{"formula": "AlH(N(CH3)3) on RuAl(100) terminated by aluminum", "xc": "optB88-vdW//rev-vdW-DF2", "remark": "the same calculation in rev-vdW-DF2 missed its lab check", "energy of formation from Al(s), CH4(g), NH3(g) and H2(g) [eV]": 2.05}
{"formula": "V_O defect in the interface region of Al2O3 on Al0.25Ga0.75N(0001)", "case": "0.8 Å into the amorphous Al2O3 from interface 1, the Ga face, (0001), of Al0.25Ga0.75N against Al2O3, at a site bonded to 2 Al + 1 Ga, Fermi level at the VBM of Al0.25Ga0.75N, against O2 molecules", "xc": "r2SCAN meta-GGA", "remark": "one site in one model; not checked against measurements", "defect formation energy in charge state +1 [eV]": 3.73, "defect formation energy in charge state 0 [eV]": 5.47}